With PBE0-D3(BJ)//ωB97X-D3(BJ), we obtain for the electron-attachment-induced fragmentation of vapor-phase SnF(OH)3 into Sn(OH)3⁻ and neutral F (remark: not checked against measurements) a thermochemical onset at 0 K of 1.78 eV. Calculations on the gas-phase EI fragmentation MoH(CO) + e⁻ → [Mo(CO)]⁺ + H + 2e⁻ with CCSD(T)//ωB97X-D3(BJ) (remark: not checked against measurements) yield a thermochemical onset at 0 K of 9.14 eV. Calculations on the gas-phase dissociative electron attachment e⁻ + GaMe(OH)2 → GaMe(OH)⁻ + OH with CCSD(T)//ωB97X-D3(BJ) (remark: not checked against measurements) yield a thermochemical onset at 0 K of 3.18 eV. With r²SCAN-D4//ωB97X-D3(BJ), we obtain for the gas-phase dissociative electron attachment e⁻ + HiPr-fmd → (CH3)2CHNHCHNC(CH3)2 + H⁻ (parent molecule: N,N'-diisopropylformamidine) (remark: not checked against measurements) a thermochemical onset at 0 K of 2.63 eV.